Computed values

1. amorphous HfO2 surface with an OH density of 6.7 nm⁻², reaction O-H* + HfCl4 → O-HfCl3* + HCl at a full inhibitor layer of imidazole (bound by imidazole + OH* → C3H3N2* + H2O; 3.3 per nm²), slab cell with a surface area of 1.19 nm²: rev-vdW-DF2//r²SCAN+rVV10 (remark: not checked against measurements; an unconfirmed saddle; one patch of a glass that a learned potential made) apparent barrier (transition state vs. separated reactants) -0.64 eV, Ea from the adsorbed state 1.28 eV, inhibitor-induced shift in transition-state energy (inhibited minus uninhibited surface, each at its best site) 0.68 eV